First-principles data

r²SCAN gives Y6BiO12 in R-3, #148 (biaxial ε_∥ = -4.5%, (11-20) plane) (remark: without LO-TO splitting) a top optical phonon of 690 cm-1.

PET-OMAD-S (machine-learned potential) predicts that GeSi5C6 in Pmm2, #25 (remark: without LO-TO splitting) has a top optical phonon of 879 cm-1.

GGA-PBEsol gives Al3Ga2Sb2As3 in Cm, #8 (biaxial ε_∥ = -0.5%, (001) plane) (remark: without LO-TO splitting) a top optical phonon of 353 cm-1.

PET-OMat-S (machine-learned potential) gives Sr4GeSeI2 in P2/m, #10 (in the Sr4GeTeI2 lattice) (remark: without LO-TO splitting) a top optical phonon of 155 cm-1.